First-principles data

According to r²SCAN+rVV10, polar o-ZrO2 with 18.8% of the cations replaced by Sb and 4.69% of the O sites left vacant as compensation (σ = 0, Zr26Sb6O61 SQS (one configuration), lowest path found for P reversal of 32 f.u., no constraint on the path) has a volume per cation site (at the transition state) of 34.71 Å³ and a calculated band gap (at the transition state) of 2.5 eV. According to HSE06, Lu-substituted wurtzite Ga0.75Sc0.25N (2.08% cation-site substitution) (zero pressure, one Ga35Sc12LuN48 SQS) (remark: the same calculation in r2SCAN+rVV10 missed its lab check) has an optical permittivity perpendicular to c of 5.33 and an optical permittivity along c of 5.46. According to ωB97X-D3(BJ), the gas-phase ligand exchange Ir(CH2CHCH2)(CO)3 + Al(CH3)3 → Ir(CH3)(CO)3 + Al(CH2CHCH2)(CH3)2 has an activation entropy at 298 K and 1 bar (from separated reactants, singlet path) of -192.3 J/(mol K) and a zero-point contribution to the activation enthalpy (from separated reactants, singlet path) of 5.9 kJ/mol. According to HSE06, the point defect V_N in sinoite (disilicon dinitride oxide) (overall spin moment 0 μB when the defect charge is +3, 1 μB when it is +2) (remark: the same atoms are lower as another defect; one charge is never the lowest (negative U)) has a mass-weighted displacement ΔQ between the charge states (+3/+2) of 5.93 amu^½ Å and a largest displacement of an atom between the charge states (+3/+2) of 0.83 Å. At the RPBE level, a Σ19 [1-10] symmetric tilt boundary on (331) planes in face-centered cubic Al (remark: the same calculation in r2SCAN missed its lab check) shows a grain boundary energy of 0.470 J/m². At the r²SCAN level, one N atom replacing one O atom in amorphous In-Ga oxide (In:Ga atomic ratio 3:1) (on O site, pre-defect bond distances 1.91 Å to Ga and 2.20/2.21/2.33 Å to In) (remark: a learned potential made the glass; not checked against measurements, and a related check on crystals missed; the RPA puts such levels lower in energy; one site in one model) shows a transition level below conduction band (+1/-1) of 0.60 eV. At the detailed balance with unit sticking on optB88-vdW//rev-vdW-DF2 level, CO on the (0001) surface of ruthenium (remark: the same calculation in rev-vdW-DF2 missed its lab check on binding energies) shows a log10 of the desorption rate constant in s⁻¹ (200 °C) of -4.8, a log10 of the desorption rate constant in s⁻¹ (300 °C) of -1.3 and a log10 of the desorption rate constant in s⁻¹ (400 °C) of 1.1. At the RPBE//rev-vdW-DF2 level, the reaction cyclo[C(CH2CH3)(SiH3)CHCHCHCH]* → (EtCp)* + SiH3* on Ru/Si-terminated CsCl-type RuSi(110) (remark: it probably has a faster way to split) shows an activation barrier from the adsorbed reactant of 0.89 eV and an energy of the transition state relative to the gas-phase reactant of 0.29 eV. According to scalar-relativistic r²SCAN, an isolated Hf⁰–Bi⁰ atom pair (pair potential normalized to the Coulomb repulsion of the bare nuclei, lowest electronic state obtained) (remark: not checked against measurements; lacks spin-orbit coupling, which matters here) has a screening function (1.2 Å apart) of 0.00206, a screening function (1.3 Å apart) of 0.00148, a screening function (1.4 Å apart) of 0.00107, a screening function (1.5 Å apart) of 0.000767, a screening function (1.6 Å apart) of 0.000544 and a screening function (1.8 Å apart) of 0.000253. According to ωB97M(2)//PBE0-D3(BJ), the gas-phase reaction Al(CH3CH(CH2)CH3)Cl2 → Al(CH3CH(CH2)CH3)Cl + Cl (remark: not checked against measurements) has a reaction enthalpy at 298 K of 496.8 kJ/mol. According to HSE06, the Ti_Ga-O_i associate in monoclinic gallium oxide (lowest-energy structure taken separately for each charge) (remark: it may have changed its form; not checked against measurements) has a change in formation energy at +2% biaxial strain in the (001) plane (charge +1, Fermi level at the valence band top) of -175 meV. According to r²SCAN on r²SCAN+rVV10 geometries, a Cl atom (bonded to Al) of gaseous chlorodiethylaluminium (AlEt2Cl) (isolated, in vacuum) has a Bader charge of Cl (ground state) of -0.82 e and a Bader charge of Cl (with the core hole, counting its charge) of 0.02 e.